Computed values

Calculations on PbMnCdF6 (space group P312, trigonal) with DFT (PBEsol) (remark: doubtful) yield a computed Eg of 1.39 eV.
Calculations on PbZn3S2Se2 (space group Cmm2) with PBEsol+D3(BJ) (remark: doubtful: it relaxed to a cell whose proportions differ from the given one's by over 8%) yield a lowest optical phonon frequency at Γ (imaginary shown as negative) of 37.26 1/cm.